First-principles data

With DFT-HSE06, we obtain for ZnAlAsSe (R3m) a lattice thermal conductivity along a at 300 K by the Boltzmann equation in HSE06 of 18.97 W/(m K), a lattice thermal conductivity along b at 300 K by the Boltzmann equation in HSE06 of 18.97 W/(m K), a lattice thermal conductivity along c at 300 K by the Boltzmann equation in HSE06 of 16.09 W/(m K), a free path beyond which half of the heat is carried at 300 K by the Boltzmann equation in HSE06 of 93.1 nm, a mean lattice thermal conductivity with one isotope of each element at 300 K by the Boltzmann equation in HSE06 of 18.84 W/(m K) and a share of the heat-carrying phonons' scattering that is by four-phonon collisions at 300 K by the Boltzmann equation in HSE06 of 12.0 %.
With PBEsol with ACBN0's U's, we obtain for delafossite CuAlO2 (R-3m) a mean U of the most electronegative anion's p shell by ACBN0 of 6.7 eV.